Calculated properties

r2SCAN meta-GGA gives a random alloy of Cu2Cd0.75Mn0.25GeS4 in Pmn21 an average magnitude of the local Mn spin moment (atomic spheres) of 4.18 Bohr magnetons.
r²SCAN+U gives a chemically disordered alloy of Sn0.125V0.875O2 in #51 (remark: The cell didn't keep the structure that is given, since the atoms of one kind of site moved 0.20 Å together, so its values are those of a distorted form) an average magnitude of the local V spin moment (atomic spheres) of 0.82 Bohr magnetons.